Simulation summary

Crystal; Symmetry; System; Method; Remark; Result
a single Cu adatom on monolayer h-BN under 3% of biaxial tension; -; -; HSE06//r²SCAN+rVV10; the same calculation in r2SCAN+rVV10 missed its lab check on barriers; Ea for hopping along the fast-diffusion direction 0.078 eV
reaction Si₃H₈* → SiH₃SiHSiH₃* + H* on Ru/Si-terminated CsCl-type RuSi(110) precovered with 12.3 O per nm²; -; 0.97 nm² cell; harmonic transition-state theory on r²SCAN+rVV10//rev-vdW-DF2; "the same calculation in rev-vdW-DF2 missed its lab check on clean surfaces' barriers; the surface itself rearranges; the layer rearranges into a lower form than its reference; an adsorbed state may be short-lived; it may split as it lands; the layer has a lower arrangement that the search missed; the barrier may be too high, as the path starts above the reactants' lowest state; counts from the reactant's rearranged layer; the top may be too high, as its layer is in a higher form than the reactant's; the search may have missed a lower arrangement of the layer; may include a further rebuilding of the surface; a lower path, on which other bonds change too, may exist"; "log10(kf/s⁻¹) at 200 °C 4.5; log10(kf/s⁻¹) at 300 °C 5.8; log10(kf/s⁻¹) at 400 °C 6.7"
single magnesium adatom on the germanium (100)-(2×1) surface with one hydrogen atom bonded to every dimer atom; -; -; HSE06//r²SCAN+rVV10; the same calculation in r2SCAN+rVV10 missed its lab check on barriers; "Ea for hopping along the fast-diffusion direction 0.094 eV; hopping diffusion barrier along the second easiest direction 0.117 eV"
Al₃Hf; I4/mmm, no. 139; free-standing (112) slab, 0.47 nm thick,, D022 structure, 2 atomic layers; r2SCAN; this method missed its lab check on elements' work functions; workfunction ϕ 4.15 eV
Si–O bond cleavage by H₃PO₄ in the low-k organosilicate cluster model Si(CH₃)(OH)₂-OSiH₃ in aqueous solution; -; 6 further explicit waters, etchant at 1 mol/L, associative path; ωB97M-V/SMD//B3LYP-D4; this method missed its lab check; "Gibbs free energy barrier at 25 °C (largest rise from the reactants or any preceding minimum) 69.5 kJ/mol; per-bond log10 TST rate (rate in s⁻¹) for 1 M etchant at T = 25 °C 0.6; log10 k_Eyring (second order, per bond, k in L mol⁻¹ s⁻¹, dilute limit, 25 °C) 0.6"
hydroxylated α-Al₂O₃(0001) with 15.3 bridging OH per nm²; -; "reaction O-H* + (O)2GaMe* → (O)3Ga* + CH4 (later ligand exchange; following O-H* + GaMe3 → O-GaMe2* + CH4 and then O-H* + O-GaMe2* → (O)2GaMe* + CH4; the grafted Ga is bonded to two O and one OH of the surface), 1.37 nm² cell"; transition-state theory on HSE06-D3(BJ)//r²SCAN+rVV10; r2SCAN+rVV10 missed its lab check on barriers; "log10 of the first-order rate constant for barrier crossing in 1/s at 100 °C -7.7; log10 of the first-order rate constant for barrier crossing in 1/s at 200 °C -3.3; log10 of the first-order rate constant for barrier crossing in 1/s at 300 °C -0.4; log10 of the first-order rate constant for barrier crossing in 1/s at 400 °C 1.6"
O vacancy in the near-interface region of SiO₂ on polar-face Al₀.₂₅Ga₀.₇₅N; -; 3.0 Å into the amorphous SiO2 from interface 1, the metal face, (0001), of Al0.25Ga0.75N against SiO2, total charge +1, reaction: Si-H-Si → Si-Si + H on a nearby anion; r2SCAN; "one path at one site in one model; only H's modes are counted; not checked against measurements"; "ZPE correction to the forward barrier (H) -0.084 eV; ZPE correction to Ea,fwd with D in place of H -0.060 eV; zero-point shift of the backward barrier, protium -0.166 eV; ZPVE correction to the reverse reaction barrier with D -0.117 eV; ΔZPE of reaction for H 0.081 eV; change in reaction energy due to zero-point energy, deuterated 0.058 eV"
a single F adatom on W(100); -; -; r²SCAN+rVV10; the slab's magnetism may be an artefact; "nearest-neighbour distance to W at the saddle point for the most facile hop 1.94 Å; hTS of the easiest hop (zero at the clean surface's outermost atom) 1.84 Å; net Bader charge at the saddle point of the lowest-energy hopping path -0.72 e; absolute Hirshfeld spin moment of the adatom at the saddle point of the easiest hop 0.00 μB"
a free-standing (001) film of 6 cation layers cut from polar orthorhombic (Pca21) ZrO2; -; polar axis c, 1×2 cell, with 2 × (OH⁻ added on the positive face and H⁺ added on the negative face), doped with 2 Sm for Zr and 1 O vacancy per 53 Å² cell, dopants in the outermost cation layer at the polarization's negative face; r²SCAN+rVV10; "this method missed its lab check; the doped film is only metastable with the dopants in the middle; includes a rearrangement of a face with the dopants in the middle"; ΔE_seg from the slab center, negative if favorable -0.444 eV per Sm
tantalum nitride; P-62m, no. 189; Auᵢ migration; r2SCAN; -; "Q_Bader(Au), lowest-energy state -1.23 e; m_Au, lowest-energy state 0 μB; ground-state relaxation volume 23.6 Å³; d_min(Au-Ta) in the lowest-energy configuration 2.31 Å; d_min(Au-N) in the lowest-energy configuration 2.66 Å"
4H-silicon carbide; -; S_C-V_Si complex, 4H polytype, charge +1, spin 3/2, on the hexagonal site of Si and the quasi-cubic site of C, about Cs symmetry, nucleus: S with 3 Si at 2.19 to 2.20 Å, part of the defect, 3.01 Å from the atom with the most spin; DD-PBE0 on HSE06 geometries; "a state with opposed spins is lower; the ground state is unsure; the isotropic part lacks core polarization"; "isotropic ³³S hyperfine constant 27.2 MHz; anisotropic ³³S hyperfine parameter b (A∥ = a + 2b) 2.53 MHz"
indium gallium oxide (amorphous, 1 In per 5 Ga); -; O atom (bonded to 3 Ga at 1.85 to 1.95 Å), defect-free, quenched sample 7; r²SCAN with semicore states; "such values missed their lab check; a learned potential made the glass"; ¹⁷O NMR quadrupolar coupling parameter C_Q 6.59 MHz
Mo(N(CH3)2)4 adsorbed on Mo(321) precovered with 13.2 O per nm²; -; 1.67 nm² cell; optB88-vdW//rev-vdW-DF2; "the same calculation in rev-vdW-DF2 missed its lab check on clean surfaces; the layer has a lower arrangement that the search missed"; adsorbate binding energy (negative = attractive) -4.56 eV
amorphous In-Zn oxide (In:Zn = 5:1); -; "O atom (bonded to 4 In; 3.55 Å from the defect) (the higher in coupling of 2 such) at interstitial H (charge -1; as H on metal; nearest metals In at 1.8 Å, Zn at 1.9 Å, In at 2.8 Å, Zn at 2.9 Å and In at 2.9 Å)"; LAK on r²SCAN geometries; "such values missed their lab check; a learned potential made the glass; usually not the lowest form at this charge"; ¹⁷O NMR quadrupolar coupling parameter C_Q 2.94 MHz
indium gallium oxide (amorphous, 1 In per 1 Ga); -; In atom (bonded to 5 O at 2.03 to 2.23 Å), defect-free, quenched sample 5; r²SCAN with semicore states; "such values missed their lab check, which had only other elements; a learned potential made the glass"; nuclear quadrupole interaction constant C_Q(¹¹⁵In) -134 MHz
amorphous In-Ga-Zn oxide (In:Ga:Zn = 3:1:1); -; O atom (bonded to 1 In and 3 Ga at 1.93 to 2.41 Å), defect-free, quenched sample 7; LAK on r²SCAN geometries; "such values missed their lab check; a learned potential made the glass; the sign means little, as η is near 1"; ¹⁷O NMR quadrupolar coupling parameter C_Q -1.98 MHz
amorphous oxide with a metal composition of In:Ga:Zn = 10:1:1; -; "In atom (bonded to 6 O; 3.30 Å from the defect) at interstitial H (charge -1; as H on metal; nearest metals Ga at 1.6 Å, In at 2.9 Å, In at 3.1 Å, Zn at 3.2 Å and In at 3.3 Å)"; HSE06 on r²SCAN geometries; "such values missed their lab check, which had only other elements; a learned potential made the glass; the structure isn't a minimum in HSE06; usually not the lowest form at this charge"; nuclear quadrupole interaction constant C_Q(¹¹⁵In) -229 MHz
a single Zn adatom at a B step (with a triangular microfacet) of Ag(111); -; -; PBEsol; -; E_step − E_terrace (adatom at the lower step edge) -0.508 eV
SrO termination of the clean tetragonal SrTiO₃(001) surface; -; etch step SOCl2(g) → Cl (on 4 Sr) + SOCl (on 1 O and 3 Sr), with the surface's Ti-O, Sr-O, Sr-O and Sr-O parted (SOCl2 breaking its S-Cl bond), 1.21 nm² cell; rev-vdW-DF2//r²SCAN+rVV10; "not checked against measurements; a higher saddle may lie on the way; a lower path may exist; the path starts from an adduct; the saddle covers only a later part of the step; the saddle covers only part of the step; the saddle may be that of another motion"; barrier height for the reverse reaction 0.98 eV
gaseous YH(NMe2)2; -; name: bis(dimethylamido)hydridoyttrium; binary-encounter-Bethe (BEB) theory on Hartree-Fock orbitals with an ωB97M-V threshold; not checked against measurements; "Maxwellian electron-impact ionization rate coefficient at Te = 2 eV 9.8e-16 m³/s; Maxwellian electron-impact ionization rate coefficient at Te = 3 eV 6.1e-15 m³/s; Maxwellian electron-impact ionization rate coefficient at Te = 5 eV 3.3e-14 m³/s; Maxwellian electron-impact ionization rate coefficient at Te = 10 eV 1.5e-13 m³/s"
interstitial carbon near the interface between amorphous SiO₂ and the underlying amorphous InGaZnO₄; -; 1.4 Å into the amorphous InGaZnO4 from interface 2, bonded to 1 Ga + 2 O at charge +2, bonded to 2 O + 1 Zn at charge 0; r2SCAN; "one site in one model; a metastable level in HSE06; the glass itself may hold the carrier; includes a wider rearrangement of the stack; the defect moves or rebonds away from this site; not converged with the cell's size; the same calculation in HSE06 missed its lab check"; +1/0 trap level above the valence band edge of amorphous InGaZnO₄ 0.52 eV
C-type scandium oxide; -; V_O-Hᵢ complex, charge 0, C1 symmetry, local vibrational mode: the highest of 2; r2SCAN; the H fills the vacancy; "ν_harm 1293 1/cm; harmonic frequency with the defect's H replaced by D 921 1/cm"
ZnTe (F-43m) with Br on 3.12% of the Te sites (5.6×10²⁰ cm⁻³); -; periodic array of neutral dopants, at the undoped r2SCAN+rVV10 lattice, no spin-orbit coupling; LAK on r²SCAN geometries; not checked against measurements; "Fermi velocity relative to that of the undoped band, corrected for supercell zone folding 1; fraction of spectral weight remaining in the unfolded band at the Fermi surface (FS) 96 %; relative Br weight in the band's Fermi-surface states 3.5 %; host band weight on the substitution site before doping (at the Fermi surface) 1.4 %"
polar orthorhombic (Pca21) HfO2 with Sc on 12.5% of the cation sites and compensating vacancies on 3.12% of the O sites; -; (111) film at +2% biaxial strain, one quasi-random Hf28Sc4O62 cell, uniform polarization reversal through the tetragonal structure; r²SCAN+rVV10; the tetragonal structure is distorted; "mean anion–cation relative displacement 0.466 Å; effective charge per anion over the polarisation reversal path -1.95 e"